Calculated properties

Task: estimate the rev-vdW-DF2 result for SiF(CH3)2(ads) → Si(CH3)2(ads) + F(ads) on the Mo(110) surface (remark: not checked against measurements).
Answer: reaction energy relative to isolated adsorbed species, without coadsorbate interactions 0.08 eV

Task: estimate the rev-vdW-DF2 result for the reaction Ru(CH3)Cp(CO)* → Ru(CH3)(Cp)* + CO* on Ru(0001) (remark: this method puts whole depositions too far uphill).
Answer: reaction energy relative to isolated adsorbed species, without coadsorbate interactions -0.35 eV

Q: What does rev-vdW-DF2//r2SCAN+rVV10 give for the reaction O-H* + SiHCl3 → O-SiCl3* + H2 on methylated amorphous SiO2 with 2.8 Si-CH3/nm² and 1.4 OH/nm² (model of SiOCH) (1.45 nm² cell) (remark: not checked against measurements; one patch of a glass that a learned potential made; the slab may have a lower form)?
A: The energy of the adsorbed products relative to the separated reactants is -1.29 eV, the reaction energy between isolated reactants and isolated products is -1.20 eV and the desorption energy of the gaseous by-product is 0.09 eV.

Q: What does optB88-vdW//r2SCAN+rVV10 give for the reaction O-H* + MoO2Cl2 → O-MoO2Cl* + HCl at a full inhibitor layer of trimethoxy(propyl)silane (bound by Si(nPr)(OMe)3 + H* → SiC5H13O2* + CH4O; 1.8 per nm²), less one molecule per cell, on TiN(111) surface with a full O monolayer at bulk-continuation N sites, one in three O present as O-H (1.62 nm² cell) (remark: not checked against measurements)?
A: The reaction energy between isolated reactants and isolated products is -0.38 eV.

Q: What does optB88-vdW//rev-vdW-DF2 give for the reaction CH2CHCHCH2* + O* → CH2CHCHCH* + OH* on Rh(111) (remark: not checked against measurements)?
A: The reaction energy relative to isolated adsorbed species, without coadsorbate interactions is 0.25 eV.

Task: estimate the RPBE//rev-vdW-DF2 result for the reaction C6H6* → cyclo[CCHCHCHCHCH]* + H* on W(110) (remark: not checked against measurements).
Answer: reaction energy relative to isolated adsorbed species, without coadsorbate interactions -0.03 eV

Task: estimate the HSE06-D3(BJ)//r2SCAN+rVV10 with a ωB97M-V cluster correction result for the reaction Si3H8(g) → Si2H5* + SiH3* (dissociative adsorption) at the two atoms of one dimer (bare Ge and bare Ge) on otherwise chlorine-terminated Ge(001) 2x1 surface (2.56 nm² cell) (remark: not checked against measurements; one fragment hasn't reached its own site; other bonds change too).
Answer: ΔE_rxn from the separated reactants to the product -0.90 eV

Task: estimate the r2SCAN+rVV10 result for the reaction N-[C2H6ClSi]* + HfCl4 → N-HfCl3* + [C2H6ClSi]Cl at a full inhibitor layer of dichlorodimethylsilane (bound by SiMe2Cl2 + H* → SiC2H6Cl* + HCl; 2.6 per nm²), less one molecule per cell, on amorphous Si3N4 with surface densities of 4.3 NH2 and 4.3 NH per nm² (1.16 nm² cell) (remark: not checked against measurements; its edge-sharing tetrahedra may be unusually reactive; one patch of a glass that a learned potential made; the slab has a lower form).
Answer: reaction energy between isolated reactants and isolated products 0.46 eV

Q: What does optB88-vdW//rev-vdW-DF2 give for the reaction SiHCl* → SiCl* + H* on Si-terminated NiSi2(111) (remark: not checked against measurements)?
A: The reaction energy relative to isolated adsorbed species, without coadsorbate interactions is 0.03 eV.

Q: What does HSE06-D3(BJ)//r2SCAN+rVV10 with a ωB97M-V cluster correction give for the etch step (*Ge)2SiF2 → the surface without it + SiF2(g) (SiF2 leaving; once the site has reacted with 1 F2; Ge in place of two of the site's Si neighbours) on Si(100)-(2×1) slab fully F-capped at the dimers, one F per dimer atom (1.18 nm² cell) (remark: r2SCAN+rVV10 missed its lab check on desorption)?
A: The reaction energy to the separated products is 2.83 eV and the product desorption energy is 0.55 eV.

Task: estimate the r2SCAN on r2SCAN+rVV10 geometries result for the reaction Si-O + H2O → Si-OH + H-O of one molecule with one Si-O bond in organosilicate glass (SiCOH) with CH3/Si = 2/3 (Si27C18O45H54 model) (lowest found in a search over such bonds) (remark: the same calculation in r2SCAN+rVV10 missed its lab check on reaction energies; the glass is a bond-switching model).
Answer: energy change on reaction, starting from the free gas and the gas-free glass (negative when favoured) -0.33 eV